Q: What does DFT (r2SCAN) give for Ga2 S2 Se2 Zn1 (P1)?
A: The nearest neighbours (Ga–S) is 2.29 Å, the nearest neighbours (Zn–S) is 2.34 Å and the nearest neighbours (Ga–Se) is 2.41 Å.